Calculated properties

[PET-OMAD-S (machine-learned potential)] Sr₂Rh₃PdGe₄ (P4̄m2), neutral rhodium-on-germanium antisite (site 3 of 3), 30-atom supercell, referenced to the pure elements: formation enthalpy = 2.14 eV
[GGA-PBEsol] (112̄0) Pd₂TeSe₆ surface (P3̄1m), 13.4-Å-thick slab: surface energy σ = 0.38 J/m2
[optB88-vdW] BaMo₆Te₆ (P6̄), neutral tellurium-on-molybdenum antisite (site 1 of 2), 26-atom supercell, referenced to the pure elements (remark: doubtful: it includes the strain energy of another functional's geometry): formation enthalpy = 3.01 eV
[DFT-LDA] NaFeH₃ (P6₃/mmc): density of states N(E) averaged over approximately EF ± 0.4 eV = 0.417 states/eV per atom, spin polarization around the Fermi energy = -56.73 %, maximum local spin moment = 1.725 μ_B
[mBEEF] (110) CaYAuSn surface (F4̄3m), 12.9-Å-thick slab: calculated band gap = 0.00 eV
[BEEF-vdW] Pd8SnSb2 (C2/m), (110) surface, 7.8 Å film: work function φ = 4.75 eV
[r²SCAN] Sc₄NiCu₃ (P4/mmm), neutral vacancy on the scandium sublattice (8-fold site), 32-atom simulation cell: average outward relaxation of the first-neighbor shell around the defect = 0.128 angstrom, largest displacement of a host atom = 0.334 angstrom
[GGA-PBEsol] (110) molybdenum phosphide surface (I4₁md), 5.6-Å-thick slab: density of states N(E) averaged over approximately EF ± 0.2 eV = 1.067 states/eV per atom